DFT results

Compound & Symmetry & Case & Theory & Result \\
\hline
Te & P3$_{1}$21 & (0001) face, 4.0-Å-thick slab & PET-OMAD-S (machine-learned potential) & surface energy 0.55 J/m2 \\
Ti$_{2}$Pt$_{2}$GaSb & I$\bar{4}$2d & (110) face, 10.7-Å-thick slab & hybrid DFT (HSE06) & calculated smallest direct gap 0.298 eV \\
LaCo$_{2}$BP & I4mm & Y-on-La substitution (Y$_\text{La}$), 1-in-5 replacement & DFT (r2SCAN) & density of states within about 0.4 eV of the Fermi level 0.549 states/eV per atom \\
Sc$_{4}$Ir$_{3}$Ni & I4/mmm & Ru-on-Ir substitution (Ru$_\text{Ir}$) (site 1 of 2), 1-in-12 replacement & hybrid DFT (HSE06) & density of states within about 0.4 eV of the Fermi level 0.301 states/eV per atom \\